Simulation summary

According to HSE06+D3(BJ), neutral interstitial hafnium in Hf2 S5 Se3 Sn2 (space group P3m1, trigonal) (48 atoms/cell) (remark: doubtful) has a total spin magnetic moment of the cell of 0.500 μ_B and a largest local magnetic moment (spin contribution) of 0.069 μ_B.

According to WC, Au2 Hf1 Hg1 Li2 (space group Cm, monoclinic) has a N(E) within ~0.4 eV of E$_F$ of 0.381 states/eV per atom.

According to WC, a (110)-oriented Ag1 C2 K1 surface (space group P4/mmm, tetragonal) (t$_{film}$ = 14.9 Å) (remark: doubtful: it includes the strain energy of another functional's geometry) has a surface energy γ of 0.14 J m⁻².

At the PBEsol level, Hg1 Pb4 Se6 Sn1 (space group C2, monoclinic) shows a cell volume per atom of 27.2 Å^3/atom.

According to HSE12s, the (110) surface of ZrPd4Zn5 (space group P4/mmm) (8.7 Å film) (remark: doubtful: it includes the strain energy of another functional's geometry) has a surface energy γ of 1.31 J m⁻².

At the LDA level, neutral antisite silicon on the nickel sublattice (site 1 of 2) in Co1 Ni3 Si8 (space group Fmmm, orthorhombic) (24 atoms/cell) shows a N(E) within ~0.4 eV of E$_F$ of 0.284 states/eV per atom.

According to r2SCAN, sulfur on the tellurium site (6-fold site) in Nb3 Te4 (space group P6$_3$/m, hexagonal) (1 out of 16) has a unit-cell parameter a of 10.74 Å, a lattice parameter c of 3.619 Å, a mean dopant–neighbour distance over the 6 closest atoms of 2.709 Å and a change in cell volume per atom of -2.493 %.

According to HISS, Ag1 Hf2 S4 (space group Fd$\bar{3}$m, cubic) has a K$_0$ of 86 GPa.

According to PBEsol, a neutral Pt-on-Mg antisite in MgHfPtPd (space group F-43m) (32-atom cell) has a N(E) within ~0.4 eV of E$_F$ of 0.541 states/eV per atom.

At the HISS level, a (10$\bar{1}$1)-oriented Bi2 O6 U1 surface (space group P$\bar{3}$m1, trigonal) (t$_{film}$ = 9.5 Å) shows an IP of 6.96 eV.

At the SCAN+rVV10 level, sulfur on the iodine site in Br2 I1 Tl1 (space group P6$_3$/mmc, hexagonal) (1 out of 8) (remark: doubtful: it includes the strain energy of another functional's geometry) shows a substitutional energy of 1.87 eV.

According to HSE06, a (110)-oriented Cs1 S3 Sn1 surface (space group P$\bar{1}$, triclinic) (t$_{film}$ = 10.8 Å) has an average distance from each atom to its closest neighbor of 2.565 Å, a separation of the film's two opposite outermost atomic planes of 9.939 Å and a minimum interatomic distance of 2.088 Å.